Computed values

compound & space group & case & theory & result \\
\hline
WSSe & - & 2D form, two monolayers in the same orientation, sulfur above tungsten & PBE+D3(BJ) & theoretical minimum vertical band gap 1.257 eV \\
CuNiMnIn & P4/mmm & SL with (m, n) = (2, 2) & PET-OMat-S (machine-learned potential) & G$_H$ 28.48 GPa; E$_{VRH}$ 79.08 GPa; Poisson's ratio (Hill) 0.388; polycrystalline P-wave velocity 4.285 km/s; transverse elastic wave velocity in the polycrystal 1.831 km/s; θ$_D$ from elastic constants 254.0 K \\
TaNb$_3$Bi$_2$P$_2$ & Pmm2 & - & PET-OMAD-S (machine-learned potential) & G$_H$ 63.09 GPa; E$_{VRH}$ 165.7 GPa; highest Gamma-point phonon wavenumber of the calculated cell 361.2 cm^-1; Poisson's ratio (Hill) 0.313; polycrystalline P-wave velocity 4.756 km/s; transverse elastic wave velocity in the polycrystal 2.481 km/s \\
Ti6AlInC2 & Pmma & 2 + 2 superlattice & PET-OMAD-S (machine-learned potential) & incompressibility 147 GPa \\